Calculations on TbNi₅Ge₃ (space group Pnma, #62) with DFT-r2SCAN yield a mean Bader charge (Tb) of 1.61 e, a mean Bader charge (Ni) of -0.20 e and a mean Bader charge (Ge) of -0.21 e. With DFT-r2SCAN, we obtain for V4Mn3Ni (space group Pmmm) a mean Bader charge (V) of 0.70 e, a mean Bader charge (Mn) of -0.57 e and a mean Bader charge (Ni) of -1.07 e. Calculations on Mg₂ZnTeO₆ (space group R3, #146) with DFT-r2SCAN yield a mean Bader charge (Mg) of 1.76 e, a mean Bader charge (Zn) of 1.39 e, a mean Bader charge (Te) of 3.39 e and a mean Bader charge (O) of -1.38 e. With r²SCAN+rVV10, we obtain for C₁₀H₁₄O₄Pd (space group P2₁/c, #14) a mean Bader charge (Pd) of 0.97 e, a mean Bader charge (H) of 0.05 e, a mean Bader charge (C) of 0.28 e and a mean Bader charge (O) of -1.14 e. With r²SCAN+rVV10, we obtain for KLiTcBr₆ (space group P-31c, #163) a mean Bader charge (K) of 0.85 e, a mean Bader charge (Li) of 0.91 e, a mean Bader charge (Tc) of 1.45 e and a mean Bader charge (Br) of -0.54 e. Calculations on CaZr₂Zn₃ (space group P4/mmm, #123) with DFT-r2SCAN yield a mean Bader charge (Ca) of 1.28 e, a mean Bader charge (Zr) of 1.11 e and a mean Bader charge (Zn) of -1.17 e. Calculations on NbNiGe₂ (space group P4/nmm, #129) with DFT-r2SCAN yield a mean Bader charge (Nb) of 1.11 e, a mean Bader charge (Ni) of -0.21 e and a mean Bader charge (Ge) of -0.45 e. Calculations on Y₅Ru₂O₁₂ (space group C2/m, #12) with DFT-r2SCAN yield a mean Bader charge (Y) of 2.25 e, a mean Bader charge (Ru) of 1.90 e and a mean Bader charge (O) of -1.25 e. Calculations on zirconium tritelluride (space group P2₁/m, #11) with r²SCAN+rVV10 yield a mean Bader charge (Zr) of 1.71 e and a mean Bader charge (Te) of -0.57 e. With DFT-r2SCAN, we obtain for La₅Cu₄Zn (space group P4/mmm, #123) a mean Bader charge (La) of 1.19 e, a mean Bader charge (Cu) of -1.22 e and a mean Bader charge (Zn) of -1.11 e. With r²SCAN+rVV10, we obtain for C₄H₁₆CoN₁₁O₃ (space group C2/c, #15) a mean Bader charge (Co) of 1.29 e, a mean Bader charge (C) of 0.31 e, a mean Bader charge (O) of -0.59 e, a mean Bader charge (N) of -0.43 e and a mean Bader charge (H) of 0.25 e. With DFT-r2SCAN, we obtain for NiIrS4 (space group P21/c) a mean Bader charge (Ni) of 0.79 e, a mean Bader charge (Ir) of 0.62 e and a mean Bader charge (S) of -0.35 e. Calculations on Mg₃Ga (space group Pm-3m, #221) with DFT-r2SCAN yield a mean Bader charge (Mg) of 1.19 e and a mean Bader charge (Ga) of -3.58 e. With r²SCAN+U, we obtain for Mg₆ZnCoO₈ (space group P4/mmm, #123) a mean Bader charge (Mg) of 1.75 e, a mean Bader charge (Zn) of 1.30 e, a mean Bader charge (Co) of 1.32 e and a mean Bader charge (O) of -1.64 e. Calculations on Tl2Ba2CaCu2O8 (space group I4/mmm) with r²SCAN+U yield a mean Bader charge (Tl) of 1.45 e, a mean Bader charge (Ba) of 1.55 e, a mean Bader charge (Ca) of 1.59 e, a mean Bader charge (Cu) of 1.06 e and a mean Bader charge (O) of -1.21 e. With DFT-r2SCAN, we obtain for potassium difluoroiodate (space group Pca2₁, #29) a mean Bader charge (K) of 0.90 e, a mean Bader charge (I) of 2.82 e, a mean Bader charge (O) of -1.14 e and a mean Bader charge (F) of -0.73 e.